Calculated properties

- hafnon (hafnium orthosilicate), antisite silicon on the hafnium sublattice paired with an aluminum-on-silicon substitution, charge 0, spin 1/2, about C1 symmetry, nucleus: Si with 6 O at 1.78 to 1.93 Å and 1 Si at 2.62 Å, part of the defect, 1.78 Å from the atom with the most spin: PBEsol on HSE06 geometries (remark: a lower, rearranged state exists; the isotropic part lacks core polarization) isotropic hyperfine interaction with the ²⁹Si nucleus 17.9 MHz, ²⁹Si anisotropic hyperfine parameter b (with A∥ = a + 2b) -0.40 MHz
- low quartz (silicon dioxide), zirconium-on-silicon substitution paired with a tin-on-silicon substitution, charge +1, spin 1/2, about C1 symmetry, nucleus: Si with 4 O at 1.59 to 1.63 Å, 3.71 Å from the atom with the most spin: r2SCAN on HSE06 geometries (remark: the isotropic part lacks core polarization) isotropic hyperfine interaction with the ²⁹Si nucleus 2.65 MHz, ²⁹Si anisotropic hyperfine parameter b (with A∥ = a + 2b) -0.37 MHz
- β-trisilicon tetranitride in P63/m, mercury-on-silicon substitution, charge +1, spin 3/2, about C1 symmetry, nucleus: Si with 4 N at 1.71 to 1.74 Å, 1.74 Å from the atom with the most spin, the lower in isotropic coupling's size of 2 such: DD-PBE0 on HSE06 geometries (remark: the ground state is unsure; the isotropic part lacks core polarization) isotropic hyperfine interaction with the ²⁹Si nucleus 9.56 MHz, ²⁹Si anisotropic hyperfine parameter b (with A∥ = a + 2b) -0.11 MHz
- elemental silicon-I, lithium in an interstitial position paired with substitutional gold, charge +1, spin 3/2, about C3v symmetry, nucleus: Si with 4 Si at 2.36 Å, 5.96 Å from the atom with the most spin, mean of 6 alike: DD-PBE0 on HSE06 geometries (remark: the ground state is unsure; the isotropic part lacks core polarization) isotropic hyperfine interaction with the ²⁹Si nucleus -5.50 MHz, ²⁹Si anisotropic hyperfine parameter b (with A∥ = a + 2b) -1.52 MHz
- beta-carborundum, silicon-site vacancy paired with a phosphorus-on-silicon substitution, 3C polytype, charge 0, spin 3/2, about Cs symmetry, nucleus: Si with 4 C at 1.83 to 1.92 Å, 4.91 Å from the atom with the most spin, mean of 2 alike: DD-PBE0 on HSE06 geometries (remark: the isotropic part lacks core polarization) isotropic hyperfine interaction with the ²⁹Si nucleus 9.12 MHz, ²⁹Si anisotropic hyperfine parameter b (with A∥ = a + 2b) -0.20 MHz
- Si2N2O in Cmc21, Ni on Si's site, charge 0, spin 2, about C1 symmetry, nucleus: Si with 1 O at 1.61 Å and 3 N at 1.71 to 1.75 Å, 3.09 Å from the atom with the most spin: PBEsol on HSE06 geometries (remark: the isotropic part lacks core polarization) isotropic hyperfine interaction with the ²⁹Si nucleus 2.63 MHz, ²⁹Si anisotropic hyperfine parameter b (with A∥ = a + 2b) -0.40 MHz